Formula & Symmetry & Functional & Result \\
\hline
Ru6CoNi3 & P4mm & SevenNet-l3i5 (machine-learned potential) & modulus of rigidity (Hill average) 82.42 GPa; polycrystalline Young's modulus (Hill) 221.3 GPa; C11 394.6 GPa; C12 151.7 GPa; C13 186.2 GPa; C33 287.6 GPa \\
ZrTiMoPd & P4mm & PET-OMat-S (machine-learned potential) & atomic volume 17.3 Å³ per atom \\